First-principles data

PbHg5Cd12Se6S12 (Cm) by r2SCAN+rVV10 -> calculated band gap E_g 0.59 eV
triclinic GaTi3O8 (#2) by r2SCAN+U -> formation energy per atom -2.81 eV atom⁻¹
triclinic Cs4Cd6S9 (#1) by r²SCAN -> calculated band gap E_g 2.25 eV
triclinic (NH4)3KSn4F12 (#1) by HSEsol -> calculated direct band gap 4.64 eV, calculated band gap in the presence of spin-orbit coupling 4.62 eV, crystal density 3.28 g/cm^3, decomposition energy ΔE_d (compound minus competing phases) 14 meV/atom
orthorhombic FeGaCrO4 (#74) by r2SCAN+U -> formation energy per atom -2.08 eV atom⁻¹
cubic sodium molybdate (#227), neutral O vacancy defect, oxygen chemical potential at its upper limit by r2SCANh -> defect formation energy 5.20 eV
cubic NbFeOsAl (#216) by r²SCAN -> formation energy per atom -0.38 eV atom⁻¹
hexagonal YRh3 (#194) by r²SCAN -> compression modulus 181 GPa